Calculated properties

Sc2Se2Te (I-4m2), (100) surface, 8.2 Å film | PBE | ionization potential (IP) 5.37 eV
Sr2ZrPbO6 (Fm-3m) | PBE (remark: doubtful) | direction-averaged hole mass mh (harmonic mean) 1.300 m_0
CoNi3Si2 (P21/m), (010) surface, 5.5 Å film | PBEsol | mean NN distance 2.278 Å | slab thickness d between the centres of the outermost atoms 3.822 Å | minimum nearest-neighbour distance 2.231 Å
güggenite (MgCu2O3), (100) facet, t_film = 8.1 Å | PBE | net spin moment 0.00 Bohr magnetons per atom
HfZr2S6 (P-3m1), (0001) facet, t_film = 8.7 Å | r²SCAN | EA 4.71 eV
V2Cl (C222), (001) facet, t_film = 5.7 Å | r2SCAN+rVV10 | D(E) averaged from about 0.2 eV below to about 0.2 eV above EF 2.220 states/eV per atom
ZrPt2Se3Te3 (Cm), freestanding sheet, layer number N = 1 | LDA (remark: doubtful) | ionization potential (IP) 4.68 eV
YSc4N5 (R-3m) | HSE06 | calculated largest eigenvalue gap in the neighborhood of the Fermi level 0.840 eV | calculated energy gap between occupied and unoccupied states 0.840 eV
La2Si2O7 (P2_1/m), N_O (site 4 of 5), 1 out of 28 | PBEsol | calculated largest eigenvalue gap in the neighborhood of the Fermi level 3.620 eV | calculated energy gap between occupied and unoccupied states 0.476 eV
Bi4S3Te3 (P-1), neutral Bi_Te (6-fold site), 30-site supercell, all Δμ = 0 relative to the elemental phases | PBE+D3(BJ) | E_form 1.40 eV
Ga3Al3As2P4 (Cm) | SevenNet-l3i5 (machine-learned potential) | heat of formation -0.50 eV atom⁻¹
RuNiAl2 (Fm-3m), Pt_Ni, 1 out of 8 | SevenNet-0 (machine-learned potential) | substitution energy E_sub -0.84 eV
BN (F-43m) | PBE | lattice parameter along the a axis 3.626 Å | ρ 3.459 g cm⁻³ | mean NN distance 1.570 Å | mean bond length at the N site for 4-fold coordination 1.570 Å [experimental value: a = 3.61 Å (zincblende, 300 K), density = 3.48 g/cm³ (cubic, theoretical full density)]
Sc2InN3 (C2/m), (100) facet, t_film = 4.8 Å | PBE | workfunction 4.11 eV
VRuNb2O8 (Immm) | r²SCAN (remark: doubtful) | net spin moment 0.05 Bohr magnetons per atom
WGeSi, (001) thin film, ~12 Å thick ({101} of the parent tetragonal lattice), outermost Ge replaced by Ta | PBEsol | workfunction 3.70 eV